DFT results

Within GGA-PBEsol, rhombohedral CuLaO3 (+1% uniaxial strain along [11-20]) is found to have a reflectance at 589 nm of 43.81 %, an index of refraction n for 589 nm light of 1.376, an optical extinction coefficient at a wavelength of 589 nm of 2.037, an index of refraction n for 193 nm light of 2.018 and an optical extinction coefficient at a wavelength of 193 nm of 0.705.
face-centered cubic Au (-0.75% biaxial strain in the (111) plane) was studied in AM05, where its reflectance at 589 nm equals 53.72 %, its index of refraction n for 589 nm light equals 1.350, its optical extinction coefficient at a wavelength of 589 nm equals 2.479, its index of refraction n for 193 nm light equals 1.935 and its optical extinction coefficient at a wavelength of 193 nm equals 1.421. Measurements on unstrained Au (Fm-3m) find a refractive index of 0.18 (at 1000 nm).